Simulation summary

According to PBE+D3(BJ), hexagonal ordered WS1.5Se0.5 [P-6m2] (P-6m2 atomic arrangement with 20% mixed pairs) has an energy relative to the P3m1 ordering of 0.963 meV per atom. At the PBE+U level, orthorhombic KNa4MnO4 [Pmn21] shows a highest spin magnetic moment among all atomic sites of 3.760 μB. According to PW91, rhombohedral Fe2Co3Mn3 [R-3m] (remark: doubtful: it includes the strain energy of another functional's geometry) has a formation energy of 0.10 eV atom⁻¹. At the r2SCAN+D3(BJ) level, Mo3ReS4Se4 [Pm] (+2.4% biaxial strain in the (001) plane, other dimensions held) shows a mean nearest-neighbor separation of 2.441 Å, a shortest Mo–neighbor distance in the first coordination shell of 2.398 Å and a longest Mo bond length in the first coordination shell of 2.579 Å.